{"formula": "the reaction (CH3)3CNH2* → CH3C(CH2)(CH3)NH2* + H* on Ru(0001) precovered with 3.1 Me-amd per nm²", "case": "1.59 nm² cell, Me-amd: N,N'-dimethylacetamidinate", "xc": "optB88-vdW//rev-vdW-DF2", "remark": "the same calculation in rev-vdW-DF2 missed its lab check on clean surfaces' barriers", "activation barrier relative to the adsorbed reactant [eV]": 1.27, "TS energy vs. gas-phase reactant [eV]": 0.75}